## BaSr₂FeO₅(010) surface [Immm], d_slab = 5.8 Å
HSE results
magnetic moment per atom: 0.44 Bohr magnetons per atom

## CeY₃S₆ [P2₁/m]
r²SCAN results
magnetic moment per atom: 0.10 Bohr magnetons per atom

## RuIr₂Co₂, (0001)-cut slab, thickness ≈ 10 Å, indices referred to the ordered cell, Rh substituted for the outermost Ir
LDA results
magnetic moment per atom: 0.69 Bohr magnetons per atom

## NiWO₄(001) surface [P2₁/c], d_slab = 7.5 Å
GGA-PBEsol results
magnetic moment per atom: 0.33 Bohr magnetons per atom

## LiBa₂RuO₆ [Fm-3m]
r2SCAN+D3(BJ)-ATM results
magnetic moment per atom: 0.10 Bohr magnetons per atom

## CoCu3Al [I4mm], (110) surface, 7.5 Å film
r²SCAN results
magnetic moment per atom: 0.39 Bohr magnetons per atom

## CrCoNi₂S₄ [P-42m]
r²SCAN results
remark: doubtful
magnetic moment per atom: 0.35 Bohr magnetons per atom

## Ba₂MoWO₆ [Fm-3m]
GGA-PBEsol results
magnetic moment per atom: 0.05 Bohr magnetons per atom

## VAu₂ [Cmcm]
vdW-DF2 results
magnetic moment per atom: 0.64 Bohr magnetons per atom

## RuRhNi₂Cu₈ [I4/mmm]
r²SCAN results
magnetic moment per atom: 0.20 Bohr magnetons per atom

## Ni₆AgBi [P4/mmm]
HSE results
remark: doubtful
magnetic moment per atom: 0.44 Bohr magnetons per atom

## Rh3CuZn2, (010) film, about 13 Å thick ({110} on the underlying cubic axes), with Ni for the outermost Cu
r²SCAN results
remark: doubtful
magnetic moment per atom: 0.29 Bohr magnetons per atom

## Fe₂Rh₂Pt₅(010) surface [Fmmm], d_slab = 11.4 Å
BEEF-vdW results
magnetic moment per atom: 1.02 Bohr magnetons per atom

## Ta₄Cr, (100)-cut slab, roughly 7 Å in thickness, a {210} face of the cubic parent, outermost tantalum substituted with vanadium
GGA-PBEsol results
remark: doubtful
magnetic moment per atom: 0.21 Bohr magnetons per atom

## LuFe₄Ge₂, (100)-cut slab, thickness ≈ 10 Å, Pb substituted for the outermost Ge
HSE results
magnetic moment per atom: 1.56 Bohr magnetons per atom

## beta-BiFeO3 [Pnma], (100) surface, 11.1 Å film
HSE results
remark: not the ground state
magnetic moment per atom: 1.00 Bohr magnetons per atom